Q: What does RPBE//rev-vdW-DF2 give for splitting of surface-bound SiH₃OC(CH₃)(CHC(CH₃)(O)) into acac* and SiH₃* on the Co/Si-terminated (110) facet of CoSi₂ (acac: acetylacetonate) (remark: it probably has a faster way to split)?
A: The transition-state energy referenced to the vapor-phase reactant is 0.92 eV.

Q: What does optB88-vdW//rev-vdW-DF2 give for the reaction RuO(dmpd)* → Ru(dmpd)* + O* on Ru(0001) (dmpd: 2,4-dimethylpentadienyl) (remark: this method puts whole depositions too far uphill)?
A: The ΔEr (each adsorbed species calculated separately) is -0.25 eV.

Task: estimate the r2SCAN result for a Ga atom (bonded to 4 O; 2.63 Å from the defect) at an O vacancy (charge +2; the missing O was bonded to 1 In, 1 Ga and 2 Zn; nearest metals In at 2.4 Å, Zn at 2.4 Å, Ga at 2.6 Å, Zn at 3.0 Å and Zn at 3.2 Å) in a-InGaZnO₄ model prepared by cooling at 270 K/ps (remark: not checked against measurements; a learned potential made the glass; without the cell's charged background, about 0.2 eV higher per unit of positive charge; with the core hole its sign may differ).
Answer: initial-state Ga 1s core-level shift (CLS) from the mean Ga binding energy in the defect-free film 0.04 eV and Ga 1s binding energy shift without final-state effects, relative to the same atom in the absence of the defect 0.18 eV

Q: What does ωB97X-D3(BJ) give for gaseous NbBr (name: niobium monobromide)?
A: The Hirshfeld charge on Nb is 0.27 e, the Hirshfeld charge on Br is -0.27 e, the Hirshfeld ρs(Nb) is 3.91 and the Hirshfeld ρs(Br) is 0.09.

Task: estimate the RPBE on rescaled r2SCAN geometries result for a suspended (110)-oriented film, 1.05 nm in thickness, of AlRh in No. 221 (5 atomic layers, with 8 N atoms/nm² adsorbed in an ordered layer on the top face, 300 K, current along [1-10]) (remark: not checked against measurements; functionals differ widely on its moments).
Answer: ballistic conductance per unit width G/W 5.38 G₀/nm, specific ballistic conductance Gb/A 0.391 ×10¹⁵ S/m², ballistic conductance per unit area normalised by its bulk value 0.932, σ/σ_bulk in the constant relaxation time approximation with τ = τ_bulk 0.602 and ballistic conductance normalized to the clean-film value in the same crystallographic direction 1.02

Task: estimate the optB88-vdW//rev-vdW-DF2 result for NbBr(ads) + H(ads) → Nb(ads) + HBr(ads) on Si-terminated NbSi₂(10-12) (remark: the same calculation in rev-vdW-DF2 missed its lab check; only an estimate, as no saddle converged).
Answer: Ea relative to separately adsorbed reactants 2.50 eV

Task: estimate the scalar-relativistic r2SCAN result for a free pair of neutral carbon and rhodium atoms (lowest electronic state found).
Answer: HOMO energy at 0.45 Å -3.44 eV, HOMO energy at 0.5 Å -3.46 eV, HOMO energy at 0.6 Å -2.86 eV, HOMO energy at 0.7 Å -3.59 eV, HOMO energy at 0.8 Å -3.60 eV and HOMO energy at 0.9 Å -3.74 eV

Task: estimate the r2SCAN result for the fcc Cu(111) / 7 atomic planes of N-terminated rock-salt TiN(111) / hcp Ru(0001) junction (listed from the bottom up, matched at 13:9:12 surface cells, strained by up to 2.5%, each crystal's close-packed rows turned from the last one's by 14° then 30°) (remark: an idealized interface).
Answer: σ_Bader(Cu, bottom) 4.3 e/nm², Bader charge per area on the TiN (positive = electron deficit) -9.4 e/nm² and electrons lost per unit area by the upper Ru (Bader analysis, negative if gained) 5.1 e/nm²

Q: What does ωB97M-V//PBE0-D3(BJ) in PySCF give for the gas-phase reaction SiBr4 + NH3 → SiBr3(NH2) + HBr?
A: The reaction enthalpy at 298 K is 7.7 kJ mol⁻¹.

Task: estimate the PBEsol result for wurtzite Al₀.₆₇Sc₀.₃₃N with C and O substituting for 2.08% and 2.08% of the anions, respectively (stress-free, one quasi-random Al32Sc16CN46O cell) (remark: the same calculation in r2SCAN+rVV10 missed its lab check).
Answer: electromechanical coupling factor kt² 23.5 %

Q: What does optB88-vdW//rev-vdW-DF2 give for the reaction Al(CH3)3* → Al(CH3)2* + CH3* on Al-terminated RuAl(100) (remark: the same calculation in rev-vdW-DF2 missed its lab check)?
A: The forward barrier Ea,fwd, referenced to the adsorbed reactant is 0.91 eV and the transition-state energy referenced to the vapor-phase reactant is -0.56 eV.

Task: estimate the ωB97M-V//ωB97X-D3(BJ) result for the gas-phase reaction Si(CH3)3(NHSi(CH3)3) + Si(OH)(NH2)3 → Si(CH3)3(OSi(NH2)3) + Si(CH3)3(NH2) (second reactant: a molecular model of a silanol on nitride; surface modeled: silicon nitride).
Answer: quantum tunnelling correction factor at 100 °C from the Eckart model for the highest transition state 1, quantum tunnelling correction factor at 200 °C from the Eckart model for the highest transition state 1, quantum tunnelling correction factor at 300 °C from the Eckart model for the highest transition state 1 and quantum tunnelling correction factor at 400 °C from the Eckart model for the highest transition state 1